optB88-vdW//rev-vdW-DF2 gives CH3OH adsorbed on a (111) iridium surface already carrying 1.9 ethylcyclopentadienyl ligands per square nanometer (1.61 nm² cell) (remark: the same calculation in rev-vdW-DF2 missed its lab check on clean surfaces) a chemisorption or physisorption energy (negative if bound) of -0.66 eV.

RPBE on rescaled rev-vdW-DF2 geometries predicts that the C_Si defect 1.6 Å beneath the Ni/Si-terminated (010) surface of NiSi (axes b < a < c) (remark: the same calculation in rev-vdW-DF2 missed its lab check on pure metals; metastable, as a structure with a displaced host atom lies lower) has a ΔE_f(C_Si) vs. CH4(g) − 2 H2(g) and solid Si of 4.12 eV and a segregation energy E_seg with respect to the same type of site at a depth of 5.0 Å (negative if this site is favoured) of -0.39 eV.

RPBE + Boltzmann transport with electron-phonon scattering gives Li3Tl (Fm-3m) (remark: the same calculation in r2SCAN missed its lab check) an intrinsic (phonon-limited) resistivity ρ at 295 K of 17.0 μΩ·cm and an electron mean free path λ at 295 K, from the ρλ product and the phonon-limited resistivity of 6.39 nm.

DFT-HSE06 gives Sn_Te in monoclinic As2Te3 (on the 4i site with 3 As neighbours at a mean 2.80 Å) (remark: a further charge may be stable; this method missed its lab check) a q_max (stable charge states) of 0.00 e.

rev-vdW-DF2//r2SCAN+rVV10 gives the reaction In(CH3)2* → InCH3* + CH3* (decomposition of an adsorbed fragment; the group's CH3 moves to a surface Ge atom that is bonded to its site, and its In atom bonds to a surface Ge atom that is two bonds from its site) at neighbouring atoms of two dimers in one row (Ge-In(CH3)2 and Ge-CH3) on otherwise bare Ge(001)-(2×1) (2.56 nm² cell) (remark: r2SCAN+rVV10 missed its lab check on barriers; a lower path may exist; the surface rearranged as it relaxed) a ΔE‡ of 0.71 eV and an E_a,rev of 1.51 eV.

rev-vdW-DF2 predicts that an ordered monolayer of the silanetriol C7H10O3Si (O-H* + R-Si(OH)3 → O-Si(OH)2R* + H2O, R = benzyl) on (101) face of α-cristobalite (SiO2) bearing 4.9 single silanol groups per square nanometre (4.9 molecules per nm², 2 per cell) (remark: this kind of calculation missed its lab check; the silanes aren't cross-linked) has a SAM thickness (uncoated surface's top atom to molecules' top atom, H atoms excluded) of 6.8 Å.

DFT-r2SCAN gives InP (F-43m) (in shear on (110) along [1-10], other stresses relaxed) an In-P bond length (most elongated bond of this type) under a shear strain of 17.5% of 2.567 Å, an In-P bond length (most elongated bond of this type) under a shear strain of 21% of 2.571 Å, an In-P bond length (most elongated bond of this type) under a shear strain of 24.5% of 2.575 Å, an In-P bond length (most elongated bond of this type) under a shear strain of 28% of 2.580 Å, an In-P bond length (most elongated bond of this type) under a shear strain of 31.5% of 2.585 Å and an In-P bond length (most elongated bond of this type) under a shear strain of 35% of 2.591 Å.

HSE06+rVV10 on r2SCAN+rVV10 geometries predicts that one Sr atom on a perfect, vacancy-free 1T-PtSe2 ML sheet (freestanding) (remark: the same calculation in r2SCAN+rVV10 missed its lab check; may not be converged) has a saddle-point energy for passing through, measured from the free-atom limit of 0.67 eV.